A disordered solid solution of La0.75Gd1.25Sn2O7 in Fd-3m, no. 227 was studied in DFT-HSE06, where its calculated bandgap equals 4.5 eV. Within r2SCAN with HSE06 band edges, Si on Al's site in BaAl2Sb2O7 in R32 is found to have a no. of unpaired electrons for defect charge +1 of 0.00, a no. of unpaired electrons for defect charge 0 of 1 and a no. of unpaired electrons for defect charge -1 of 0.00. Interstitial H in Cu2MgSiSeS3 in Cm was studied in DFT-HSE06 (remark: further charges may be stable), where its (+/−) thermodynamic transition level above the valence band edge equals 1.20 eV and its (+/−) thermodynamic transition level below the conduction band edge equals 1.49 eV. The tin–nitrogen complex (Sn(Hf)–N(i)) in baddeleyite-type HfO2 was studied in DFT-HSE06 (remark: shallow levels aren't counted), where its lowest stable net charge equals -3 e. Within r2SCAN with HSE06 band edges, a scandium self-interstitial (Sc(i)) in Sc3InS6 (scandium indium sulfide) in R3, no. 146 (at the chemical potential limit most favorable to the defect) (remark: further charges may be stable) is found to have a midgap formation energy of -0.09 eV. Within DFT-HSE06, a disordered solid solution of Mg0.514Cd0.486Te in F-43m, no. 216 is found to have a calculated band-gap energy (incl. SOC) of 2.14 eV and a calculated bandgap bowing coefficient b of 0.29 eV. The (110) surface plane of Th-Tl compound Th3Tl5 in Cmcm, no. 63 (Tl-terminated, with Tl beneath) was studied in DFT-r2SCAN, where its work function Φ equals 4.0 eV. The (111) surface plane of CuMgVO4 (copper magnesium vanadium oxide) in Cmcm, no. 63 (terminated by a half-occupied layer of MgO2, with Cu beneath, from the bulk band edges) was studied in DFT-r2SCAN, where its ionization energy equals 5.5 eV.